[r2SCAN on HSE06 geometries] 4H-SiC in P63mc, interstitial Pt, 4H polytype, charge -1, spin 1/2, about C1 symmetry, nucleus: Si with 4 C at 1.87 to 1.90 Å and 1 Si at 2.54 Å, 2.54 Å from the atom with the most spin (remark: the isotropic part lacks core polarization): Si-29 contact hyperfine constant = -28.9 MHz, anisotropic part b of the silicon-29 hyperfine interaction (where A∥ = a + 2b) = -0.33 MHz
[DD-PBE0 on HSE06 geometries] diamond cubic silicon, defect pair of a Ga substitutional and a Te substitutional, charge 0, spin 1/2, about C3v symmetry, nucleus: Si with 4 Si at 2.36 Å, 4.48 Å from the atom with the most spin, mean of 3 alike, the higher in isotropic coupling's size of 2 such (remark: the cell is far too small for this state; sensitive to the k-mesh; the isotropic part lacks core polarization): Si-29 contact hyperfine constant = -22.9 MHz, anisotropic part b of the silicon-29 hyperfine interaction (where A∥ = a + 2b) = 0.06 MHz